First-principles data

A gallium-on-phosphorus antisite defect in zinc-blende gallium(III) phosphide in F-43m (charge -2, atom: P with 4 Ga at 2.33 to 2.39 Å, 3.9 Å from the defect) was studied in r2SCAN ΔSCF (remark: such values missed their lab check, which had only other elements; one k-point can split like atoms by about 0.3 eV), where its P 2p core-level shift relative to the perfect crystal equals -0.67 eV, its initial-state term of ΔE$_{B}$(P 2p) (defective minus perfect crystal) equals -0.65 eV and its core-hole screening component of the phosphorus 2p XPS chemical shift vs. the defect-free crystal equals -0.02 eV. The magnesium–phosphorus complex ($\mathrm{Mg_{In}}$–$\mathrm{P_{In}}$) in cubic indium(III) phosphide in F-43m (charge -1, atom: P with 3 P at 2.21 to 2.26 Å, part of the defect) was studied in HSE06 ΔSCF on r2SCAN geometries (remark: such values missed their lab check, which had only other elements; one k-point can split like atoms by about 0.3 eV), where its P 2p core-level shift relative to the perfect crystal equals 1.41 eV. The phosphorus–vacancy complex ($\mathrm{P_{Si}}$–$\mathrm{v_{O}}$) in hafnon (hafnium orthosilicate) (charge -3, atom: P with 1 O at 1.71 Å and 2 Hf at 2.42 to 2.56 Å, part of the defect) was studied in HSE06 ΔSCF on r2SCAN geometries (remark: such values missed their lab check, which had only other elements), where its ΔE$_{B}$(P 2p) relative to P_Si (q = +1) equals -7.87 eV. The phosphorus–phosphorus complex ($\mathrm{P_{Si}}$–$\mathrm{P_{Si}}$) in sinoite (disilicon dinitride oxide) (charge -2, atom: P with 1 O at 1.70 Å and 1 N at 1.83 Å, part of the defect) was studied in r2SCAN ΔSCF (remark: such values missed their lab check, which had only other elements), where its ΔE$_{B}$(P 2p) relative to P_Si (q = +1) equals -7.49 eV, its initial-state P 2p binding-energy shift with respect to the P_Si defect with charge +1 equals -6.98 eV and its final-state screening term in ΔE$_{B}$(P 2p) relative to P_Si(q = +1) equals -0.51 eV. The hafnium–phosphorus complex ($\mathrm{Hf_{Si}}$–$\mathrm{P_{Si}}$) in β-trisilicon tetranitride in P6$_{3}$/m (charge -1, atom: P with 3 N at 1.62 to 1.71 Å and 2 Si at 2.47 Å, part of the defect) was studied in r2SCAN ΔSCF (remark: such values missed their lab check, which had only other elements), where its ΔE$_{B}$(P 2p) relative to P_Si (q = +1) equals -3.76 eV, its initial-state P 2p binding-energy shift with respect to the P_Si defect with charge +1 equals -3.54 eV and its final-state screening term in ΔE$_{B}$(P 2p) relative to P_Si(q = +1) equals -0.22 eV.